With optB88-vdW//r2SCAN+rVV10, we obtain for the reaction Ru(dmbd)(CO)3 → Ru(dmbd)(CO)2* + CO* (Ru(dmbd)(CO)3 = tricarbonyl(2,3-dimethylbutadiene)ruthenium) on clean C54-TiSi2(001) (slab cell with a surface area of 1.57 nm²) (remark: not checked against measurements; other bonds change too; the slab has a lower form) a ΔE_r for forming the adsorbed products from the non-interacting reactants of -2.94 eV.

With rev-vdW-DF2 on r2SCAN+rVV10 geometries, we obtain for the reaction Si-O + NH3 → Si-NH2 + H-O of one molecule with one Si-O bond in non-crystalline SiOCN with 11 atom % H (represented by Si40O40N18C10H14) (for cleavage of one typical 1.63 Å bond between the Si under attack (bound to 1 O, 2 N, 1 C) and the departing O (bound to 2 Si, bond angle 114°)) (remark: the same calculation in r2SCAN+rVV10 missed its lab check on reaction energies; the glass is a bond-switching model) a reaction energy ΔE referenced to the isolated molecule and the bare glass, negative if favorable of 1.63 eV.